Relaxed structures from a DFT study of these cases:
- C on O's site with added H near the interface of amorphous Al2O3 on bixbyite In2O3(001)
- C on O's site near the interface of amorphous Al2O3 on bixbyite In2O3(001)

They can include metastable forms and reference structures, such as a clean host or a free molecule. Learned potentials proposed many of the starting structures, and made any amorphous part.

A periodic cell (Al44CHIn48O137, charge +3), relaxed in r2SCAN:
231
Lattice="10.1571 0 0 0 10.1571 0 0 0 26.5713" pbc="T T T"
O 6.559 4.083 0.035
O 2.009 4.535 0.278
O 3.902 9.47 0.308
In 2.696 7.777 0.933
In 0.23 9.836 1.047
In 7.9 2.713 1.081
In 0.113 4.97 1.06
In 7.622 7.757 1.127
In 5.308 0.574 1.217
In 2.73 2.788 1.215
In 5.36 5.436 1.222
O 9.324 1.251 2.049
O 1.216 6.45 2.117
O 6.326 9.103 2.106
O 4.235 4.032 2.197
O 4.021 6.794 2.311
O 8.757 4.144 2.447
O 9.091 8.668 2.443
O 1.739 9.171 2.382
O 3.683 1.336 2.509
O 6.801 6.342 2.494
O 6.524 1.755 2.582
O 1.389 3.642 2.655
In 7.836 0.13 3.284
In 2.671 5.253 3.28
In 9.986 2.682 3.635
In 0.494 7.768 3.619
In 5.527 7.765 3.633
In 4.934 2.675 3.724
In 2.678 0.157 3.948
In 7.802 5.231 4.018
O 4.015 8.726 4.741
O 8.751 1.273 4.828
O 1.357 1.704 4.776
O 6.446 3.689 4.795
O 9.115 6.818 4.776
O 6.801 9.2 4.83
O 3.663 4.142 4.873
O 1.741 6.356 4.866
O 4.11 1.336 5.242
O 9.211 4.038 5.228
O 6.327 6.445 5.208
O 1.264 9.111 5.176
In 0.167 0.501 6.158
In 2.684 2.702 6.162
In 7.774 2.701 6.163
In 5.22 4.907 6.183
In 0.156 5.601 6.174
In 2.676 7.788 6.178
In 7.763 7.781 6.162
In 5.227 9.96 6.164
O 6.335 1.357 7.141
O 9.21 9.12 7.148
O 1.26 4.065 7.167
O 4.106 6.441 7.17
O 1.721 1.288 7.513
O 6.788 4.126 7.535
O 8.734 6.369 7.543
O 9.098 1.74 7.579
O 4.006 3.662 7.638
O 1.349 6.841 7.646
O 6.423 8.743 7.603
O 3.649 9.195 7.554
In 7.777 0.163 8.301
In 2.68 5.243 8.351
In 0.439 2.75 8.665
In 5.565 2.702 8.683
In 4.891 7.765 8.702
In 9.949 7.786 8.72
In 2.651 0.177 9.055
In 7.745 5.254 9.053
O 6.864 1.292 9.875
O 4.046 1.706 9.897
O 9.089 3.709 9.869
O 3.655 6.319 9.931
O 6.404 6.806 9.875
O 8.684 9.206 9.897
O 1.689 4.197 9.961
O 1.313 8.761 9.968
O 1.148 1.415 10.174
O 6.301 4.04 10.293
O 9.186 6.455 10.328
O 4.081 9.101 10.326
In 5.348 0.451 11.09
In 7.728 2.746 11.249
In 2.622 2.774 11.207
In 2.674 7.697 11.201
In 0.036 10.094 11.161
In 0.135 4.944 11.292
In 5.177 5.532 11.266
In 7.772 7.764 11.262
O 6.326 9.092 12.238
O 9.127 1.422 12.322
O 4.061 4.006 12.333
O 1.229 6.564 12.358
O 2.024 10.094 12.443
C 2.714 1.004 12.585
O 6.252 1.76 12.585
O 8.739 4.111 12.637
O 6.716 6.337 12.618
O 9.2 8.831 12.631
O 3.94 6.808 12.711
O 1.289 3.758 12.777
In 7.693 0.149 13.348
In 2.609 5.288 13.613
O 3.387 1.092 13.675
In 5.494 7.674 13.81
In 10.001 2.708 13.869
In 4.811 2.779 13.948
In 0.446 7.799 13.984
In 7.816 5.264 14.061
O 8.88 6.896 14.744
In 2.346 9.615 14.939
O 6.455 3.818 14.991
O 4.31 8.913 15.031
O 6.917 9.026 14.964
O 8.474 1.153 15.087
O 3.536 4.099 15.073
O 0.871 1.343 15.196
O 1.809 6.529 15.189
O 5.788 1.399 15.277
O 8.898 3.699 15.469
O 6.352 6.441 15.491
Al 7.289 2.34 15.687
Al 5.539 9.909 15.766
Al 7.912 7.865 15.871
Al 9.734 0.464 16.148
O 1.221 3.852 16.311
Al 6.118 4.934 16.36
O 3.002 0.933 16.513
O 9.281 8.986 16.572
Al 1.621 2.095 16.741
Al 2.995 4.328 16.776
Al 9.76 4.539 16.803
Al 1.507 6.772 16.888
O 4.819 4.136 17.224
O 9.98 6.278 17.218
H 3.487 0.723 17.321
O 7.246 2.018 17.445
O 7.601 4.796 17.452
O 5.696 9.74 17.488
O 0.35 1.156 17.628
O 7.463 7.695 17.573
O 2.723 5.815 17.733
O 1.354 8.277 17.871
O 2.485 3.024 18.185
Al 9.681 8.133 18.24
O 9.66 3.787 18.48
Al 7.776 6.231 18.491
Al 6.477 0.743 18.633
Al 7.97 3.145 18.616
Al 5.892 8.206 18.61
Al 4.847 3.323 18.746
O 4.111 7.901 18.826
Al 2.539 8.62 19.189
Al 0.666 0.666 19.32
O 4.929 1.619 19.265
Al 1.135 3.584 19.348
O 6.234 6.488 19.281
O 6.528 3.725 19.532
Al 3.297 6.159 19.468
O 9.616 9.512 19.494
O 2.389 0.182 19.596
O 9.001 6.924 19.558
O 6.735 9.428 19.669
O 7.73 1.571 19.832
O 4.213 4.569 19.763
O 0.421 2.165 20.236
O 1.833 4.88 20.282
O 2.089 7.315 20.268
Al 3.937 0.938 20.724
Al 5.861 5.417 20.663
Al 8.209 9.759 20.676
Al 6.517 2.537 20.966
O 4.364 6.399 21.171
Al 8.628 6.764 21.321
O 3.122 2.393 21.492
Al 3.714 4.11 21.474
Al 9.392 2.283 21.631
O 7.348 5.619 21.62
O 5.591 1.199 21.695
Al 1.66 6.157 21.66
O 3.711 9.53 21.728
O 5.476 3.943 21.802
O 7.901 8.34 21.814
O 9.158 0.532 21.953
O 7.849 3.009 21.985
O 10.077 6.096 22.073
Al 3.996 7.773 22.212
O 0.206 3.399 22.573
O 2.565 4.642 22.691
O 2.412 7.346 22.843
O 1.459 0.974 22.907
Al 1.871 2.838 22.865
Al 6.975 4.233 23.084
Al 2.918 0.028 23.176
Al 10.148 0.057 23.387
Al 6.953 8.291 23.38
Al 5.741 1.169 23.47
Al 9.985 4.948 23.473
O 5.225 7.786 23.493
O 0.115 8.559 23.924
O 6.928 10.029 23.963
O 4.104 0.956 24.072
O 6.207 2.731 24.102
O 6.147 5.431 24.097
O 8.435 4.649 24.164
O 7.972 7.347 24.426
Al 1.775 7.707 24.541
O 1.732 3.132 24.627
O 0.905 5.855 24.578
O 2.515 9.36 24.619
O 9.503 1.071 24.74
Al 4.858 6.368 24.874
Al 2.389 4.881 25.177
O 4.17 4.59 25.298
Al 7.483 5.76 25.289
Al 7.946 0.37 25.369
O 3.163 6.808 25.424
Al 9.458 7.771 25.39
Al 0.501 2.244 25.567
Al 5.322 3.261 25.552
Al 3.246 0.478 25.733
O 6.041 6.74 26.262
O 0.902 8.077 26.29
O 8.626 9.16 26.285
O 4.255 2.011 26.397
O 1.615 1.157 26.51
O 6.945 1.219 26.468
O 9.626 3.242 26.523
O 8.814 6.341 26.533

A periodic cell (Al44CHIn48O137, charge +7), relaxed in r2SCAN:
231
Lattice="10.1571 0 0 0 10.1571 0 0 0 26.5713" pbc="T T T"
O 6.596 4.111 0.009
O 2.062 4.573 0.322
O 3.938 9.507 0.261
In 2.743 7.811 0.849
In 7.947 2.74 1.002
In 0.118 5.035 0.955
In 7.63 7.783 1.044
In 0.263 9.859 0.961
In 5.359 0.607 1.136
In 2.768 2.783 1.193
In 5.369 5.436 1.165
O 9.35 1.259 1.982
O 6.347 9.129 2.046
O 1.222 6.444 2.084
O 4.273 4.056 2.244
O 4.034 6.807 2.254
O 1.754 9.161 2.313
O 8.832 4.15 2.396
O 6.827 6.353 2.438
O 9.1 8.677 2.392
O 3.743 1.324 2.49
O 6.574 1.774 2.537
O 1.5 3.582 2.719
In 7.858 0.129 3.192
In 2.688 5.264 3.183
In 10 2.657 3.526
In 0.491 7.766 3.522
In 5.554 7.787 3.517
In 4.987 2.639 3.678
In 2.71 0.095 3.841
In 7.865 5.24 3.909
O 1.318 1.584 4.668
O 6.507 3.709 4.725
O 9.156 6.79 4.734
O 4.041 8.69 4.686
O 8.756 1.246 4.769
O 1.789 6.288 4.829
O 6.829 9.208 4.783
O 3.712 4.079 4.981
O 6.361 6.495 5.126
O 1.273 9.05 5.111
O 4.114 1.316 5.239
O 9.252 3.992 5.217
In 2.57 2.613 5.945
In 5.296 4.984 5.998
In 0.141 0.418 6.053
In 7.783 2.652 6.056
In 0.189 5.558 6.085
In 2.684 7.747 6.067
In 7.799 7.773 6.075
In 5.244 9.911 6.085
O 6.357 1.321 7.095
O 1.442 4.027 7.145
O 9.227 9.068 7.12
O 4.089 6.232 7.217
O 1.72 1.251 7.448
O 9.091 1.701 7.518
O 6.564 4.099 7.504
O 8.733 6.283 7.49
O 6.434 8.698 7.549
O 3.648 9.079 7.47
O 1.313 6.869 7.575
In 7.793 0.1 8.233
In 2.533 5.387 8.393
In 0.455 2.671 8.579
In 4.912 7.698 8.626
In 5.724 2.586 8.685
In 9.92 7.728 8.688
In 2.665 0.09 8.951
In 7.734 5.189 8.981
O 4.033 1.793 9.607
O 9.067 3.605 9.777
O 6.396 6.719 9.791
O 6.895 1.207 9.87
O 1.654 4.159 9.872
O 8.688 9.153 9.854
O 3.638 6.268 9.974
O 1.328 8.695 10.011
O 1.212 1.349 10.174
O 4.113 9.049 10.181
O 6.327 3.968 10.275
O 9.202 6.386 10.295
In 5.327 0.388 11.022
In 2.666 2.739 11.035
In 0.022 10.034 11.101
In 0.085 4.792 11.211
In 5.219 5.488 11.235
In 2.74 7.706 11.249
In 7.734 7.703 11.161
In 7.732 2.67 11.25
O 3.31 0.816 11.896
O 6.31 9.028 12.136
O 4.072 3.879 12.246
O 9.123 1.305 12.314
O 1.264 6.305 12.361
O 6.784 6.276 12.521
O 6.23 1.681 12.583
O 1.333 3.471 12.644
O 8.74 4.04 12.575
O 9.221 8.737 12.566
O 3.963 6.757 12.751
O 2.064 9.432 12.935
C 2.873 0.285 12.971
In 7.648 0.078 13.337
In 2.652 5.066 13.448
In 0.152 7.43 13.706
In 5.603 7.646 13.789
In 9.969 2.636 13.852
In 4.777 2.657 13.911
In 7.744 5.152 14.045
O 3.255 0.76 14.08
O 6.99 8.916 14.786
O 8.787 6.775 14.892
O 6.494 3.629 14.979
O 3.396 3.925 14.99
O 8.481 1.23 15.057
O 6.022 6.181 15.221
O 1.574 7.582 15.191
O 5.595 1.272 15.305
O 9.13 3.882 15.3
O 0.909 1.183 15.422
O 4.268 8.676 15.443
In 2.148 9.483 15.45
Al 7.09 2.113 15.691
Al 8.008 8.055 15.912
O 1.269 5.067 16.061
H 4.304 7.934 16.074
Al 4.82 0.074 16.279
Al 6.103 4.854 16.295
Al 9.576 0.653 16.379
Al 2.947 4.466 16.684
Al 9.694 4.867 16.662
O 9.248 9.129 16.687
O 3.189 0.6 16.763
Al 1.46 6.756 16.828
Al 1.855 1.694 16.986
O 4.791 4.063 17.13
O 7.636 4.891 17.288
O 9.859 6.577 17.334
O 7.382 1.992 17.405
O 7.212 7.645 17.386
O 2.942 6.038 17.588
O 5.826 9.844 17.581
O 0.383 1.148 17.808
O 2.214 3.197 17.809
O 1.471 8.403 17.78
O 9.689 3.907 18.254
Al 7.795 6.327 18.395
Al 9.859 8.177 18.358
Al 8.065 3.197 18.548
Al 5.969 8.273 18.631
Al 6.6 0.801 18.726
Al 5.034 3.447 18.729
O 4.198 8.053 18.783
Al 1.047 3.725 19.209
Al 2.635 8.758 19.15
O 5.045 1.748 19.271
O 6.297 6.551 19.295
O 6.649 3.853 19.448
Al 3.337 6.243 19.39
Al 0.704 0.742 19.533
O 2.442 0.315 19.625
O 8.941 7.051 19.559
O 9.755 9.516 19.615
O 4.158 4.575 19.673
O 6.896 9.468 19.69
O 7.829 1.718 19.783
O 1.759 5.054 20.036
O 0.425 2.35 20.214
O 2.138 7.433 20.186
Al 4.032 1.008 20.72
Al 5.932 5.548 20.698
Al 8.319 9.713 20.751
Al 6.582 2.624 20.923
O 4.389 6.46 21.09
Al 8.664 6.803 21.33
Al 3.788 4.126 21.404
O 3.193 2.431 21.478
Al 9.421 2.372 21.646
Al 1.691 6.21 21.558
O 5.679 1.261 21.657
O 5.533 4.014 21.713
O 7.389 5.683 21.67
O 3.788 9.583 21.693
O 9.238 0.604 21.925
O 7.963 8.363 21.867
O 7.885 3.084 21.972
O 10.125 6.128 22.033
Al 4.027 7.819 22.168
O 2.555 4.701 22.491
O 0.238 3.436 22.619
Al 1.923 2.909 22.823
O 2.44 7.383 22.778
O 1.518 1.034 22.863
Al 2.976 0.083 23.132
Al 7.032 4.285 23.079
Al 0.068 0.102 23.37
Al 5.798 1.215 23.435
Al 6.973 8.328 23.389
Al 10.034 5.005 23.457
O 5.248 7.808 23.463
O 0.149 8.591 23.882
O 6.972 10.071 23.93
O 4.163 0.992 24.045
O 6.238 2.788 24.059
O 6.17 5.458 24.087
O 8.483 4.704 24.156
O 7.993 7.386 24.429
Al 1.809 7.746 24.473
O 1.832 3.206 24.6
O 0.957 5.894 24.572
O 2.54 9.406 24.566
O 9.566 1.11 24.713
Al 4.893 6.424 24.843
Al 2.429 4.939 25.221
Al 8.002 0.409 25.32
O 4.208 4.65 25.32
Al 7.515 5.796 25.263
Al 9.498 7.809 25.346
O 3.192 6.854 25.393
Al 0.572 2.298 25.508
Al 5.356 3.305 25.509
Al 3.288 0.515 25.681
O 6.071 6.78 26.245
O 8.667 9.198 26.248
O 0.936 8.114 26.254
O 6.99 1.254 26.416
O 4.298 2.057 26.376
O 1.667 1.203 26.474
O 9.689 3.28 26.478
O 8.851 6.372 26.504

A periodic cell (Al44CHIn48O137, charge +7), relaxed in r2SCAN:
231
Lattice="10.1571 0 0 0 10.1571 0 0 0 26.5713" pbc="T T T"
O 6.606 4.093 0.012
O 2.062 4.546 0.333
O 3.938 9.483 0.273
In 2.742 7.787 0.866
In 7.949 2.721 1.018
In 0.121 5.013 0.96
In 0.261 9.833 0.977
In 5.358 0.585 1.149
In 7.627 7.759 1.055
In 2.77 2.758 1.203
In 5.367 5.412 1.17
O 9.355 1.24 2.002
O 1.226 6.422 2.091
O 6.348 9.108 2.058
O 4.275 4.032 2.254
O 4.037 6.783 2.267
O 1.755 9.139 2.33
O 8.839 4.133 2.404
O 6.827 6.329 2.444
O 9.1 8.655 2.404
O 3.744 1.299 2.505
O 6.572 1.754 2.549
O 1.504 3.558 2.725
In 7.861 0.115 3.2
In 2.69 5.235 3.191
In 10.01 2.643 3.546
In 0.496 7.741 3.533
In 5.554 7.767 3.526
In 4.983 2.62 3.691
In 2.707 0.074 3.861
In 7.88 5.23 3.914
O 1.327 1.569 4.692
O 6.512 3.693 4.718
O 4.046 8.665 4.707
O 8.75 1.236 4.79
O 1.791 6.256 4.829
O 9.169 6.777 4.754
O 6.838 9.202 4.792
O 3.717 4.049 5.011
O 6.381 6.49 5.128
O 1.273 9.018 5.133
O 4.11 1.291 5.249
O 9.255 3.985 5.216
In 0.127 0.396 6.05
In 2.588 2.578 6.003
In 5.321 4.97 5.989
In 7.789 2.66 6.073
In 0.209 5.534 6.107
In 2.688 7.692 6.078
In 7.81 7.769 6.082
In 5.256 9.911 6.083
O 6.328 1.351 7.124
O 1.399 3.975 7.133
O 4.122 6.218 7.199
O 9.221 9.067 7.152
O 1.663 1.193 7.446
O 6.659 4.135 7.478
O 8.754 6.287 7.5
O 6.432 8.717 7.549
O 3.638 9.066 7.465
O 9.068 1.704 7.556
O 1.375 6.788 7.615
In 7.762 0.127 8.249
In 2.66 5.199 8.377
In 0.434 2.692 8.596
In 4.904 7.7 8.597
In 5.675 2.709 8.655
In 9.951 7.697 8.662
In 2.552 10.156 8.892
O 3.692 3.031 8.997
In 7.754 5.193 8.989
O 9.028 3.572 9.847
O 6.407 6.763 9.758
O 6.73 1.26 9.874
O 1.469 4.316 9.885
O 3.646 6.322 9.937
O 8.696 9.22 9.876
O 1.314 8.696 9.996
O 1.313 1.385 10.152
O 4.102 9.162 10.152
O 6.364 4.017 10.318
O 9.187 6.405 10.296
In 2.691 2.976 10.899
In 5.434 0.288 11.14
In 7.76 7.718 11.13
In 0.074 10.087 11.08
In 5.216 5.557 11.194
In 2.726 7.713 11.213
In 7.7 2.68 11.294
In 0.014 4.823 11.276
O 3.49 1.093 11.675
O 4.088 3.995 12.232
O 6.426 9.015 12.184
O 9.179 1.339 12.287
O 1.239 6.356 12.368
O 6.739 6.36 12.483
O 1.339 3.53 12.646
O 9.345 8.735 12.566
O 6.28 1.651 12.688
O 8.729 4.044 12.702
O 3.927 6.83 12.715
C 2.968 0.66 12.775
O 2.193 9.779 12.783
In 7.862 10.152 13.341
In 2.645 5.147 13.448
In 0.131 7.378 13.783
O 3.236 1.25 13.858
In 10.056 2.624 13.878
In 4.824 2.83 13.9
In 5.508 7.742 13.855
In 7.605 5.239 13.983
H 5.982 0.768 14.592
O 7.091 8.886 14.78
O 8.541 1.133 15.041
O 6.503 3.68 14.98
O 3.415 4.041 14.989
O 8.787 6.654 14.955
O 4.322 9.054 14.979
In 2.323 9.578 15.11
O 5.962 6.186 15.154
O 1.554 7.696 15.217
O 5.73 1.321 15.347
O 0.941 1.129 15.388
O 9.053 3.57 15.506
Al 7.539 2.428 15.729
O 1.171 5.089 15.995
Al 8.009 7.996 15.961
Al 4.817 0.016 16.241
Al 6.06 4.925 16.306
Al 9.63 0.542 16.365
O 3.219 0.617 16.67
Al 2.885 4.473 16.677
Al 9.6 4.855 16.686
O 9.225 9.062 16.743
Al 1.417 6.801 16.836
Al 1.863 1.637 16.977
O 4.782 4.063 17.123
O 7.634 4.952 17.186
O 7.473 1.941 17.423
O 9.818 6.558 17.364
O 7.154 7.59 17.393
O 2.835 5.989 17.622
O 5.771 9.78 17.571
O 0.388 1.103 17.795
O 2.16 3.177 17.769
O 1.418 8.349 17.885
O 9.655 3.918 18.314
Al 7.788 6.284 18.409
Al 9.837 8.144 18.418
Al 5.92 8.203 18.629
Al 6.567 0.725 18.701
Al 8.175 2.99 18.698
Al 5.098 3.434 18.709
O 4.161 7.97 18.841
Al 1.044 3.7 19.219
Al 2.602 8.698 19.196
O 5.058 1.728 19.269
O 6.28 6.481 19.301
O 6.73 3.76 19.423
Al 3.331 6.212 19.398
Al 0.695 0.699 19.529
O 2.437 0.28 19.625
O 8.914 7.021 19.589
O 9.72 9.505 19.647
O 4.215 4.566 19.65
O 6.844 9.397 19.68
O 7.808 1.556 19.843
O 1.825 4.953 20.112
O 0.364 2.312 20.198
O 2.123 7.366 20.24
Al 4.017 0.98 20.721
Al 5.915 5.535 20.736
Al 8.262 9.742 20.752
Al 6.556 2.578 20.936
O 4.37 6.408 21.135
Al 3.754 4.118 21.369
Al 8.652 6.797 21.359
O 3.174 2.412 21.459
Al 1.698 6.172 21.608
O 5.659 1.219 21.672
Al 9.434 2.335 21.702
O 5.522 3.972 21.692
O 7.375 5.668 21.698
O 3.767 9.55 21.701
O 7.938 8.364 21.873
O 9.222 0.578 21.966
O 7.886 3.059 21.952
O 10.118 6.099 22.047
Al 4.016 7.789 22.189
O 2.583 4.668 22.55
O 0.255 3.415 22.637
O 2.438 7.356 22.816
O 1.511 1.008 22.869
Al 1.943 2.885 22.85
Al 2.964 0.051 23.144
Al 7.027 4.26 23.079
Al 0.065 0.068 23.388
Al 6.966 8.308 23.402
Al 5.784 1.184 23.451
Al 10.026 4.981 23.475
O 5.241 7.786 23.48
O 0.145 8.557 23.898
O 6.96 10.048 23.954
O 4.147 0.97 24.053
O 6.233 2.762 24.058
O 6.159 5.425 24.095
O 8.473 4.669 24.162
O 7.987 7.353 24.431
Al 1.804 7.722 24.502
O 1.84 3.165 24.625
O 0.952 5.859 24.59
O 2.527 9.386 24.585
O 9.568 1.081 24.733
Al 4.889 6.4 24.855
Al 2.432 4.908 25.23
Al 7.999 0.386 25.335
Al 7.506 5.762 25.274
O 4.211 4.628 25.352
O 3.189 6.83 25.413
Al 9.488 7.78 25.358
Al 0.573 2.267 25.529
Al 5.363 3.282 25.517
Al 3.283 0.492 25.696
O 6.07 6.757 26.252
O 0.929 8.086 26.27
O 8.66 9.171 26.259
O 6.991 1.237 26.43
O 4.301 2.032 26.385
O 1.665 1.175 26.496
O 9.687 3.256 26.488
O 8.847 6.346 26.51

A periodic cell (Al44CHIn48O137, charge +7), relaxed in r2SCAN:
231
Lattice="10.1571 0 0 0 10.1571 0 0 0 26.5713" pbc="T T T"
O 6.602 4.061 0.049
O 3.943 9.478 0.3
O 2.069 4.544 0.36
In 0.109 5.023 0.924
In 2.749 7.784 0.865
In 7.963 2.709 1.028
In 7.63 7.755 1.04
In 0.27 9.829 0.972
In 5.371 0.578 1.161
In 2.774 2.738 1.209
In 5.364 5.396 1.153
O 9.375 1.23 2.018
O 1.213 6.402 2.097
O 6.356 9.095 2.06
O 4.28 4.021 2.267
O 4.035 6.765 2.256
O 1.752 9.132 2.347
O 8.873 4.121 2.407
O 6.833 6.314 2.431
O 9.102 8.642 2.401
O 3.749 1.279 2.53
O 6.579 1.737 2.568
O 1.55 3.49 2.775
In 7.873 0.098 3.196
In 2.683 5.213 3.166
In 0.495 7.733 3.528
In 5.559 7.743 3.506
In 10.029 2.623 3.567
In 4.977 2.604 3.699
In 2.704 0.063 3.881
In 7.886 5.212 3.896
O 6.522 3.674 4.705
O 4.054 8.64 4.685
O 8.765 1.208 4.792
O 1.332 1.553 4.795
O 1.795 6.219 4.822
O 9.176 6.759 4.751
O 6.855 9.176 4.788
O 3.729 4.011 5.041
O 6.384 6.47 5.117
O 9.255 3.965 5.22
O 1.281 8.996 5.157
O 4.102 1.255 5.286
In 5.337 4.944 5.979
In 2.708 7.64 6.047
In 0.122 0.366 6.082
In 2.623 2.552 6.068
In 7.787 2.631 6.056
In 0.206 5.519 6.098
In 7.814 7.74 6.075
In 5.279 9.87 6.064
O 6.332 1.323 7.106
O 1.397 3.956 7.125
O 4.133 6.178 7.202
O 9.218 9.041 7.164
O 3.688 8.979 7.419
O 9.073 1.671 7.54
O 6.67 4.112 7.465
O 8.748 6.258 7.499
O 6.443 8.672 7.548
O 1.376 6.78 7.62
O 1.668 1.17 7.657
In 7.751 0.095 8.252
In 2.66 5.187 8.374
In 0.375 2.743 8.568
In 5.666 2.693 8.628
In 4.941 7.62 8.6
In 9.927 7.666 8.668
In 2.609 9.974 8.849
O 3.678 3.062 8.963
In 7.727 5.189 8.999
O 6.7 1.224 9.833
O 8.995 3.587 9.82
O 6.406 6.732 9.816
O 1.447 4.302 9.877
O 8.643 9.151 9.881
O 3.646 6.261 9.967
O 1.304 8.713 10.009
O 4.107 9.069 10.13
O 6.313 3.998 10.291
O 9.183 6.411 10.306
O 0.906 1.575 10.407
In 2.799 3.114 10.908
In 5.405 0.248 11.108
H 0.447 2.109 11.078
In 7.735 7.677 11.222
In 10.113 9.931 11.17
In 7.66 2.669 11.262
In 0.003 4.847 11.291
In 5.235 5.534 11.284
In 2.712 7.634 11.251
O 3.327 1.046 11.415
O 6.345 8.981 12.21
O 9.093 1.288 12.328
O 4.11 3.973 12.303
O 1.229 6.348 12.412
C 2.867 0.609 12.55
O 6.226 1.654 12.569
O 1.321 3.511 12.61
O 8.692 4.008 12.61
O 6.782 6.292 12.57
O 9.217 8.699 12.638
O 2.084 9.735 12.603
O 3.92 6.756 12.756
In 7.636 0.082 13.433
O 3.21 1.169 13.624
In 2.589 5.092 13.588
In 0.137 7.414 13.826
In 9.988 2.628 13.88
In 4.853 2.712 13.931
In 5.518 7.658 13.915
In 7.735 5.152 14.088
O 7.053 8.874 14.83
O 6.576 3.593 15.048
O 3.484 3.91 15.016
O 8.806 6.711 14.997
O 4.283 8.939 14.992
In 2.364 9.688 15.008
O 8.534 1.231 15.109
O 5.675 1.242 15.237
O 6.017 6.104 15.199
O 1.565 7.843 15.202
O 0.946 1.192 15.336
O 9.247 3.944 15.298
Al 7.116 2.057 15.76
O 1.446 5.252 15.816
Al 8.031 8.031 15.977
Al 4.878 10.136 16.142
Al 6.096 4.833 16.323
Al 9.677 0.573 16.361
O 3.269 0.665 16.568
Al 9.916 4.961 16.565
Al 3.019 4.492 16.685
O 9.247 9.096 16.744
Al 1.6 6.937 16.81
Al 1.925 1.677 16.931
O 4.814 4.034 17.175
O 7.595 4.868 17.339
O 10.023 6.584 17.315
O 7.177 7.562 17.387
O 7.401 1.969 17.476
O 5.798 9.795 17.532
O 2.93 6.017 17.63
O 2.185 3.229 17.72
O 0.466 1.119 17.759
O 1.495 8.42 17.897
O 9.758 3.958 18.151
Al 8.081 3.363 18.356
Al 7.754 6.302 18.448
Al 9.909 8.145 18.402
Al 5.916 8.214 18.605
Al 6.565 0.714 18.743
Al 5.083 3.403 18.771
O 4.177 7.996 18.867
Al 1.062 3.726 19.182
Al 2.638 8.74 19.238
O 5.035 1.7 19.291
O 6.257 6.48 19.315
Al 3.348 6.222 19.424
Al 0.704 0.724 19.502
O 6.735 3.717 19.464
O 8.958 6.994 19.545
O 9.739 9.515 19.613
O 2.453 0.316 19.655
O 4.197 4.545 19.692
O 6.826 9.341 19.666
O 7.773 1.426 19.945
O 1.797 5.004 20.074
O 0.39 2.348 20.156
O 2.147 7.396 20.261
Al 4.02 0.989 20.743
Al 8.253 9.826 20.705
Al 5.934 5.549 20.771
Al 6.629 2.528 20.936
O 4.383 6.409 21.152
Al 8.681 6.836 21.339
Al 3.805 4.109 21.423
O 3.194 2.42 21.502
Al 9.45 2.352 21.645
Al 1.708 6.178 21.598
O 5.648 1.233 21.702
O 5.567 3.981 21.719
O 7.41 5.7 21.697
O 3.772 9.555 21.719
O 7.971 8.408 21.845
O 9.29 0.595 21.946
O 7.911 3.058 21.981
O 10.133 6.124 22.051
Al 4.025 7.797 22.193
O 2.586 4.678 22.54
O 0.266 3.421 22.621
O 2.455 7.348 22.827
O 1.543 1.024 22.92
Al 1.947 2.892 22.854
Al 7.04 4.249 23.082
Al 2.987 0.057 23.167
Al 0.08 0.084 23.377
Al 6.989 8.329 23.366
Al 5.796 1.192 23.465
Al 10.04 4.987 23.461
O 5.263 7.792 23.476
O 0.172 8.574 23.905
O 6.978 10.057 23.952
O 4.17 0.966 24.089
O 6.249 2.762 24.086
O 6.168 5.424 24.093
O 8.489 4.681 24.162
O 8.004 7.376 24.411
Al 1.819 7.72 24.498
O 1.846 3.186 24.634
O 0.957 5.861 24.603
O 2.562 9.37 24.601
O 9.579 1.079 24.74
Al 4.905 6.409 24.85
Al 7.525 5.795 25.239
Al 8.012 0.386 25.334
Al 2.441 4.911 25.251
Al 9.504 7.793 25.345
O 4.227 4.627 25.384
O 3.201 6.822 25.421
Al 0.583 2.264 25.52
Al 5.372 3.272 25.538
Al 3.299 0.479 25.708
O 6.089 6.755 26.247
O 0.939 8.086 26.282
O 8.673 9.17 26.261
O 4.31 2.022 26.411
O 1.676 1.172 26.498
O 7.008 1.218 26.45
O 9.698 3.245 26.492
O 8.853 6.355 26.493
